## Hf2Ta3Si4 (P21/c), neutral Vac_{Si} defect (next to 3 Hf, 1 Si and 5 Ta), cell size N_atoms = 36
r2SCAN results
density of states within about 0.4 eV of the Fermi level: 0.282 states/eV per atom

## La2Pd5P2 (P4/mmm)
r2SCAN+SOC results
density of states within about 0.4 eV of the Fermi level: 0.284 states/eV per atom

## Hf3Zr2N5 (Cm)
HSE12 results
density of states within about 0.4 eV of the Fermi level: 0.244 states/eV per atom

## WMo2SnS8 (P3m1)
PBEsol results
density of states within about 0.4 eV of the Fermi level: 0.094 states/eV per atom

## Heusler ScPd2Al (Fm-3m), Si substituting for Al, 1 in 8
HSE06 results
density of states within about 0.4 eV of the Fermi level: 0.377 states/eV per atom

## Mo2Ru5Cu (Amm2)
r2SCAN+SOC results
density of states within about 0.4 eV of the Fermi level: 0.750 states/eV per atom

## β-WP2, C_{P} defect (5-fold site), 12.5% C doping
r2SCAN results
density of states within about 0.4 eV of the Fermi level: 0.232 states/eV per atom

## Sr4Ir2NiPtGa8 (Cm)
rVV10 results
density of states within about 0.4 eV of the Fermi level: 0.498 states/eV per atom